Calculated properties

AlF9V2 (P-3m1) by r²SCAN+rVV10 => largest spin moment on one atom 1.647 μB
ScAuGa (P-6m2), neutral Sc vacancy (site 1 of 2), 36-atom cell by PBEsol (remark: doubtful) => density of states within about 0.4 eV of the Fermi level 0.505 states/eV per atom
AgPtZr4 (P4/mmm), (110) surface plane, slab thickness = 9.4 Å by MS-PBEl => density of states within about 0.2 eV of the Fermi level 1.067 states/eV per atom
WCo3 (Pmmn) by PBEsol => formation energy -0.1 eV/atom
Ba3CaTe4 (P2/c), Ar_i× defect, supercell of 32 atoms by HSE06 => calculated widest gap near the Fermi level 2.232 eV, calculated gap between filled and empty levels 2.232 eV
MgPtRhSc (F-43m), (110) surface plane, slab thickness = 4.5 Å by MS-B86bl => density of states within about 0.2 eV of the Fermi level 0.332 states/eV per atom
Cu2AlFeS4 (I-4) by WC => magnetic moment 0.5 μB/atom
HgTe3Zn2 (Cm), Va_Hg× defect (site 1 of 2), supercell of 36 atoms by OFR2 (remark: doubtful) => net spin moment of the cell 0.148 μB, largest spin moment on one atom 0.028 μB
C9Ge5Si2 (Pm), Ge_i× defect, supercell of 32 atoms by r²SCAN => density of states within about 0.4 eV of the Fermi level 0.117 states/eV per atom
GdOs2Si2 (I4/mmm) by HSE06 => density of states within about 0.4 eV of the Fermi level 0.377 states/eV per atom, spin polarisation near the Fermi level -3.15 %, largest spin moment on one atom 7.147 μB
FeIr2Ti3 (P4/mmm), (101) surface plane, slab thickness = 14.0 Å by BLYP => work function 2.8 eV
In2S5Zn2, sheet by PBEsol (remark: doubtful) => work function 7.0 eV
MoO16W3Zr2 (P1) by r²SCAN => mean distance from W to its 5 nearest neighbours 1.890 Å
Ir3Sc5 (P63/mcm), Va_Sc× defect (8-fold site), Ir-rich limit, 32-atom supercell by SevenNet-l3i5 (machine-learned potential) => formation energy 0.7 eV
H2HfSe (R-3m), sheet, layer count 1 by rev-vdW-DF2 (remark: doubtful: it includes the strain energy of another functional's geometry) => formation energy -0.8 eV/atom
elpasolite F6NaRb2V by AM05 => density of states within about 0.4 eV of the Fermi level 0.419 states/eV per atom, spin polarisation near the Fermi level 100 %, largest spin moment on one atom 1.812 μB